Calculated properties

* Pb3Bi in Cmcm: DFT-PBEsol logarithmic average phonon frequency ω_log 4.5 meV, defect-free London length λL 48 nm, clean-limit coherence length 93 nm, Fermi-surface variation of the superconducting energy gap Δ 33 %, λep⟨(ħω)²⟩ 42 meV²
* Re2AlSi in P4mm: DFT-PBEsol logarithmic average phonon frequency ω_log 17.5 meV, defect-free London length λL 59 nm, clean-limit coherence length 559 nm, λep⟨(ħω)²⟩ 231 meV²
* Na2PdH3 in Immm: DFT-PBEsol logarithmic average phonon frequency ω_log 48.7 meV, defect-free London length λL 53 nm, clean-limit coherence length 662 nm, Fermi-surface variation of the superconducting energy gap Δ 53 %, λep⟨(ħω)²⟩ 2826 meV²
* Na2PdH4 in I4/mmm: DFT-PBEsol logarithmic average phonon frequency ω_log 68.2 meV, defect-free London length λL 49 nm, clean-limit coherence length 8817 nm, λep⟨(ħω)²⟩ 3534 meV²
* RaPd2P in P4/nmm: DFT-PBEsol logarithmic average phonon frequency ω_log 10.4 meV, defect-free London length λL 77 nm, clean-limit coherence length 455 nm, Fermi-surface variation of the superconducting energy gap Δ 100 %, λep⟨(ħω)²⟩ 134 meV²
* LaThBe4C4 in P4/mmm: DFT-PBEsol logarithmic average phonon frequency ω_log 22.8 meV, defect-free London length λL 76 nm, clean-limit coherence length 76 nm, Fermi-surface variation of the superconducting energy gap Δ 52 %, λep⟨(ħω)²⟩ 1133 meV²
* SrLa4Cd2 in I4/mmm: DFT-PBEsol logarithmic average phonon frequency ω_log 6.2 meV, defect-free London length λL 89 nm, clean-limit coherence length 35 nm, Fermi-surface variation of the superconducting energy gap Δ 48 %, λep⟨(ħω)²⟩ 59 meV²
* TaV2Os in F-43m: DFT-PBEsol logarithmic average phonon frequency ω_log 23.4 meV, λep⟨(ħω)²⟩ 142 meV²